DFT results

transition-state theory on ωB97M(2)//PBE0-D3(BJ) run on gas-phase reaction ZrBr4 + HF → ZrFBr3 + HBr (remark: not checked against measurements; the barrier from the reactants' complex may be much higher) finished: common logarithm of the pseudo-unimolecular rate constant in s⁻¹ at 200 °C with the co-reactant at 100 Pa = 2.4, common logarithm of the pseudo-unimolecular rate constant in s⁻¹ at 300 °C with the co-reactant at 100 Pa = 2.6, common logarithm of the pseudo-unimolecular rate constant in s⁻¹ at 400 °C with the co-reactant at 100 Pa = 2.8
RPBE on rescaled r2SCAN geometries run on Al (#225), unsupported nanowire of diameter 1.47 nm with its axis along [110], made, 30 atoms per repeat finished: N(EF) = 0.333 states/(eV atom)
r2SCAN meta-GGA run on InGaZnO4 in the amorphous state, O atom (bonded to 3 In and 1 Ga; 3.69 Å from the defect) at interstitial H (charge +1; as a hydroxyl; nearest metals Zn at 2.4 Å, Zn at 2.5 Å, Zn at 2.6 Å, In at 2.7 Å and Zn at 2.9 Å) (remark: such values missed their lab check; a learned potential made the glass; includes a lasting rearrangement of the glass) finished: ¹⁷O quadrupole coupling C_Q (eQV_zz/h) = -3.00 MHz, asymmetry parameter of the nuclear quadrupole interaction = 0.27
DFT (PBEsol) run on Ta (#229), randomly located oxygen interstitial defects (O_i), 3.0 per 100 lattice sites finished: minimum O–O nearest-neighbor distance = 3.12 Å, smallest separation between any oxygen atom and its nearest tantalum neighbour = 2.00 Å, minimum Ta–Ta nearest-neighbor distance = 2.61 Å
scalar-relativistic r2SCAN run on isolated neutral K–Cu diatomic system, lowest electronic state found, spin-unrestricted finished: net unpaired electron count at an internuclear distance of 1.8 Å = 0.00, net unpaired electron count at an internuclear distance of 2 Å = 0.00, net unpaired electron count at an internuclear distance of 2.2 Å = 0.00
binary-encounter-Bethe (BEB) theory on Hartree-Fock orbitals with an ωB97M-V threshold run on gaseous NbI3, name: niobium triiodide (remark: not checked against measurements; its ionization threshold is unsure; Hartree-Fock's electronic state may differ from DFT's) finished: electron-impact ionisation rate coefficient for Maxwellian electrons at kT = 2 eV = 1e-15 m³/s, electron-impact ionisation rate coefficient for Maxwellian electrons at kT = 3 eV = 7.2e-15 m³/s, electron-impact ionisation rate coefficient for Maxwellian electrons at kT = 5 eV = 4e-14 m³/s, electron-impact ionisation rate coefficient for Maxwellian electrons at kT = 10 eV = 1.7e-13 m³/s
r2SCAN meta-GGA run on baddeleyite-type HfO2, F–H defect pair (F_O–H_i), charge -2, at a 4-fold site of O, C1 symmetry, local vibrational mode: the 2nd highest of 3 finished: Δω_harm (H→D at the defect) = -397.7 cm^-1, harmonic H/D frequency ratio with the defect's H replaced by D = 1.394
ωB97M-V//ωB97X-D3(BJ) run on gaseous ZrCl3, name: zirconium trichloride (remark: a ground state's spin is unsure) finished: zirconium 4d content of the orbital containing the added electron in the relaxed negative ion = 65 %, zirconium 5s content of the orbital containing the added electron in the relaxed negative ion = 32 %, RMS radius of the excess-electron orbital in the relaxed anion = 1.9 Å
r2SCAN on HSE06 geometries run on wurtzite GaN (#186), Ge–vacancy defect pair (Ge_Ga–V_Ga), charge 0, spin 1, about C1 symmetry, nucleus: Ga with 4 N at 1.92 to 1.95 Å, 1.92 Å from the atom with the most spin, the lower in isotropic coupling's size of 2 such finished: ⁶⁹Ga quadrupole coupling constant = 11.0 MHz, atomic spin population (Voronoi partitioning) = -0.007 electrons
r2SCAN meta-GGA run on amorphous In-Ga-Zn oxide (In:Ga:Zn = 2:1:1), In atom (with a share of the trapped electrons; neighbours O at 2.11, 2.17, 2.20 and 2.21 Å; nearest metal In at 2.86 Å; 3.76 Å from the defect) at an O vacancy holding one H (charge -1; as H on metal; the missing O was bonded to 1 In and 2 Ga; nearest metals Ga at 1.9 Å, In at 2.0 Å, Ga at 2.7 Å, Zn at 3.1 Å and Zn at 3.3 Å) (remark: such values missed their lab check, which had only other elements; a learned potential made the glass; it may ionize in a larger cell; metals trap two of the electrons, and in HSE06 such forms are almost never as stable as charge +1; the sign means little, as η is near 1) finished: QCC C_Q for In-115 = 249 MHz, asymmetry parameter of the nuclear quadrupole interaction = 0.85
ωB97M-V//ωB97X-D3(BJ) run on gas-phase dissociative ionization e⁻ + Ru(allyl)Cl(CO) → Ru(allyl)(CO)⁺ + Cl + 2 e⁻ (remark: not checked against measurements) finished: thermodynamic threshold (T = 0 K) = 10.86 eV
DFT (PBEsol) run on α-cristobalite SiO2(101) with 4.9 single silanols per nm², band of the O-Si stretch of SiH3 bonded to O (mixed with the Si-O stretch of O bonded to Hf and Si; symmetric Hf-O stretch of O bonded to Hf and Si; one mode per cell) at the reacting site after the step Hf-O-H* + SiH3(NiPr2) → Hf-O-SiH3* + HNiPr2 (earlier: HfCl4 binds at O-H and loses Cl as HCl, then H2O replaces the grafted group's Cl with OH, releasing HCl (three times)), 1.6 nm² cell (remark: not checked against measurements; the product may have lower forms; rough, from few k-points) finished: total in-plane IR intensity per cell (both components added) = 280 km/mol
optB88-vdW//rev-vdW-DF2 run on BI2(ads) on Cu(111) (remark: the same calculation in rev-vdW-DF2 missed its lab check; some starts fell apart, so it may be short-lived) finished: formation energy relative to HI(g), BH3(g) and H2(g) = -2.21 eV
ωB97M-V without VV10//ωB97X-D3(BJ) run on gaseous SnCl3(OSiH3), name: trichloro(siloxo)tin (remark: not checked against measurements) finished: isotropic static electronic polarizability = 15.8 Å3
rev-vdW-DF2 run on isolated titanium adatom on an unsupported 2H-MoS2 monolayer (remark: not checked against measurements) finished: q = 0 formation energy w.r.t. hcp Ti = 1.82 eV
DFT (PBEsol) run on RP-phase Ca3Hf2O7, stress-free (remark: not checked against measurements) finished: energy relative to 2 perovskite CaHfO3 + 1 rock-salt CaO = 211.3 meV per formula unit
LC-ωPBE-D3(BJ)/SMD//B3LYP-D4 run on Si(OH)2F-OSi(OH)3 + NH4⁺/F⁻ (aqueous Si–O cleavage, SiO2 cluster model), 3 further explicit waters, etchant at 1 mol/L, its parts already together, associative path (remark: this method missed its lab check) finished: maximum Gibbs energy rise from the reactants or any minimum to a later transition state at 25 °C = 62.1 kJ mol⁻¹, common logarithm of the transition-state theory (TST) rate per bond per second with 1 molar pre-associated etchant at 25 °C = 1.9
PBE0-D3(BJ)//ωB97X-D3(BJ) run on polar dissociation of an isolated MoOS molecule to MoS⁺ and O⁻ by electron impact (remark: not checked against measurements) finished: thermodynamic threshold (T = 0 K) = 12.12 eV
B3LYP-D4/C-PCM run on second transition state in the aqueous cleavage of the Si-O bond of Si(CH3)3-OSiH3 (a cluster model of a low-k organosilicate) by F⁻, 3 further explicit waters, etchant at 1 mol/L, associative path; at this point: Si-O breaks finished: internuclear distance of the scissile Si–O bond to the leaving group = 2.245 Å, magnitude of the imaginary wavenumber = 78 cm^-1
PBEsol on r2SCAN+rVV10 geometries run on free-standing (-101) slab of monoclinic (P21/c) Hf0.5Zr0.5O2 with 8 cation layers, Hf and Zr in alternate planes, with 2 H2O taken up on each face per 35 Å² cell (remark: not checked against measurements) finished: formation energy relative to monoclinic P21/c bulk and gas-phase H2O at 0 K = 18.7 meV per cation
r2SCAN meta-GGA run on Σ57 (445)[1-10] symmetric tilt grain boundary in fcc Ir finished: minimum Ir-Ir distance = 2.55 Å
DFT (PBEsol) run on perovskite SrTiO3 with 4 Ba for Sr in 8 formula units, one quasi-random cell, (001) film at +3% biaxial strain, space group Ama2 (remark: not checked against measurements; for one orientation of the dopants) finished: strain energy referenced to the fully relaxed, stress-free cell = 54.1 meV per formula unit, ⟨σ∥⟩ (tension positive) = 4.4 GPa
DD-r2SCAN run on 4H-SiC, N interstitial defect, net spin 1 μB at charge 0 and 0 μB at charge -1, in a metastable form at charge 0 (remark: such values missed their lab check) finished: lattice relaxation energy in charge state 0, starting from the relaxed structure of charge state -1 = 1.20 eV, SHR in charge state 0, from the geometry of charge state -1 = 26, effective mode energy in charge state 0, one-dimensional 0/-1 configuration coordinate = 44 meV, lattice relaxation energy in charge state -1, starting from the relaxed structure of charge state 0 = 1.43 eV, SHR in charge state -1, from the geometry of charge state 0 = 23, effective mode energy in charge state -1, one-dimensional 0/-1 configuration coordinate = 59 meV
ωB97M-V//PBE0-D3(BJ) run on gas-phase reaction Hf(NMe2)3(NiPr2) → Hf(NMe2)3 + NiPr2 (remark: not checked against measurements) finished: bond-breaking enthalpy at 298 K = 399.7 kJ mol⁻¹, free energy change ΔG for the reaction at 298 K, 1 bar = 338 kJ mol⁻¹, free energy change ΔG for the reaction at 500 K, 1 bar = 295 kJ mol⁻¹, free energy change ΔG for the reaction at 700 K, 1 bar = 253 kJ mol⁻¹